Computed values

otherwise H-covered Si(111), band of the Si-Cl stretch of Cl bonded to Si (2 modes per cell) at the reacting site after the step SiH2Cl2(g) → SiH2Cl* + Cl* (at two neighbouring top atoms (bare Si and bare Si)), 1.2 nm² cell / r2SCAN+rVV10 (remark: the product may have lower forms) / lowest harmonic frequency in the band 513 cm-1 / ν̃_harm of the band's highest-wavenumber component 543 cm-1 / harmonic vibrational wavenumber for light polarised along the surface normal 531 cm-1 / harmonic wavenumber for an electric field parallel to the surface 542 cm-1
hydroxylated α-cristobalite SiO2(101) (single silanols, 4.9 OH/nm²), band of the antisymmetric Si-Cl stretch of Cl bonded to Si (mixed with the skeletal bend at Si bonded to three Cl and O; 3 modes per cell) at the reacting site after the step Hf-O-H* + SiCl4 → Hf-O-SiCl3* + HCl (earlier: HfCl4 binds at O-H and loses Cl as HCl, then H2O replaces the grafted group's Cl with OH, releasing HCl (three times)), 1.6 nm² cell / r2SCAN+rVV10 (remark: such values missed their lab check in r2SCAN+rVV10; the product may have lower forms) / lowest harmonic frequency in the band 595 cm-1 / ν̃_harm of the band's highest-wavenumber component 624 cm-1 / harmonic vibrational wavenumber for light polarised along the surface normal 621 cm-1 / harmonic wavenumber for an electric field parallel to the surface 603 cm-1
β-Si3N4(0001) with 6.0 NH2 and 6.0 NH per nm², band of the antisymmetric C-H stretch of CH3 bonded to N (the lower in wavenumber of 2 such; 4 modes per cell) at the reacting site before the step N-Hf(NH2)(NMe2)2* + NH3 → N-Hf(NH2)2(NMe2)* + HNMe2 (earlier: Hf(NMe2)4 binds at N-H and loses NMe2 as HNMe2, then NH3 replaces the grafted group's NMe2 with NH2, releasing HNMe2), 1.5 nm² cell / r2SCAN+rVV10 (remark: such values missed their lab check in r2SCAN+rVV10) / lowest harmonic frequency in the band 2925 cm-1 / ν̃_harm of the band's highest-wavenumber component 2954 cm-1 / harmonic vibrational wavenumber for light polarised along the surface normal 2937 cm-1 / harmonic wavenumber for an electric field parallel to the surface 2932 cm-1